1. clean Ru(0001), surface Ru atom (bonded to 9 Ru, and to S of the adsorbate; level with the adsorbate-free surface's top heavy atom) beside reacted MeSO3H (split into CH3O2S (on Ru) and OH (on Ru)), coverage = 0.99/nm2: PBEsol ΔSCF on r2SCAN+rVV10 geometries (remark: its lab check passed, but had no case like this; other products may be lower) Ru 3d5/2 BE (vs. E<sub>F</sub>, one-point calibration to experiment) 279.71 eV, XPS chemical shift of Ru 3d5/2 from the substrate component -0.28 eV